Hg4SeS3 (P-43m) by PET-OMAD-S (machine-learned potential) → bulk modulus 55 GPa
InAl3Sb4 (R3m, no. 160) by PET-OMAD-S (machine-learned potential) → bulk modulus 49 GPa
OsO2 (P42/mnm), at 7.5 GPa by PET-OMAD-S (machine-learned potential) → bulk modulus 316 GPa
ZrSc3N4 (Pm-3m, no. 221) by PET-OMAD-S (machine-learned potential) → bulk modulus 207 GPa
LiYTe2 (R-3m, no. 166) by PET-OMAD-S (machine-learned potential) → bulk modulus 30 GPa
Mg2TiSiO6 (R3, no. 146) by PET-OMAD-S (machine-learned potential) → bulk modulus 181 GPa
Ag2SiO3 (Cmcm) by PET-OMAD-S (machine-learned potential) → bulk modulus 71 GPa
AlB2-type VB2 (P6/mmm) by PBEsol → bulk modulus 299 GPa [expt.: bulk modulus 322 GPa]